Computed values

r²SCAN gives La8Bi3Sb3 (lanthanum bismuth antimonide) [C2] a net spin moment of 0.30 μ_B/atom.
r2SCAN+rVV10 gives rubidium hexahydroxostannate(IV) [R-3] an elongation ratio of the Wulff shape of 1, an equilibrium morphology flatness of 1.24, a percentage of total facet area from the dominant form in the equilibrium morphology of 56 %, a surface energy weighted by Wulff facet area fractions of 0.36 J m⁻², a formation energy of a 5 nm nanoparticle of -1.449 eV/atom and a Wadell sphericity of the Wulff polyhedron of 0.87.
r²SCAN gives La5In2Ge [I4/mcm] a V/N of 32.2 Å^3/atom.
the study of a defect (r2SCAN, against HSE06's band edges) predicts that the Cu interstitial in Ga3AlO6 (gallium aluminum oxide) [P-1] has a defect formation energy (DFE) with E_F at the center of the band gap, under defect-favoring growth conditions of 2.25 eV and an interstitial formation energy at mid-gap (elemental reference) of 2.25 eV.